formula  symmetry  functional  remark  net magnetic moment μ [μB/atom]
intermetallic Zr4Re3  P6/mmm  r2SCAN  -  0.0
magnesium manganese oxide MgMnO3  R-3  r2SCAN+U  -  0.6
strontium aluminum thorium oxide SrAl2ThO6  R32  r2SCAN  -  0.0
CsSbO2  Pbcm  r2SCAN  -  0.0
Mn3GeS4  I4/mmm  r2SCAN+rVV10  -  0.0
Mg2TiGeO6  R3  r2SCAN  -  0.0
intermetallic Mg2CoCuAl4  Amm2  r2SCAN  -  0.0
LaNi2Bi2  P4/nmm  r2SCAN  -  0.0
sodium rhodium fluoride NaRhF4  Cmmm  r2SCAN+rVV10  -  0.0
intermetallic TaIr2Zn  I4/mmm  r2SCAN  -  0.0
lithium zinc germanate  Pmn21  r2SCAN  -  0.0
Na2PdH4  I4/mmm  r2SCAN  -  0.0
intermetallic Ba2Pd2Pb  Immm  r2SCAN  -  0.0
CuGe2P3  Imm2  HSE06  -  0.0
bismuth antimonide  Fm-3m  PBEsol  -  0.0
hexagonal palladium monotelluride  -  r2SCAN  -  0.0
lithium tetrafluoroborate  Pna21  r2SCAN  -  0.0
cobalt nickel beryllium silicide Co2NiBeSi4  R-3m  r2SCAN  -  0.0
CrB-type strontium monosilicide  -  rev-vdW-DF2  -  0.0
AlSiTe3  P-31m  r2SCAN+D4  -  0.0
Ca2NiCd  Cmcm  r2SCAN  the magnetic order is undecided  0.0
NaBa4Al3N6  Im-3m  r2SCAN  -  0.0
rubidium platinum silicide RbPtSi  P4/nmm  vdW-DF3-opt2  -  0.0
tetragonal spinel zinc germanate  -  r2SCAN  -  0.0
lead thorium telluride PbThTe  I4/mmm  PBEsol  -  0.0
fluorite-type gadolinium dihydride  -  r2SCAN  -  0.0
SmCrS3  Pnma  r2SCAN  4f moments left out  0.0
ClN2SmTh  P3m1  r2SCAN  4f moments left out  0.0
potassium tantalum niobium oxide K2TaNbO6  R3m  r2SCAN  -  0.0
sodium tetrafluoroantimonate  P2/c  r2SCAN  -  0.0
Sr2Au2O5  P42/m  r2SCAN  -  0.0
Tl2Cr2O7  C2/c  r2SCAN+rVV10  -  0.0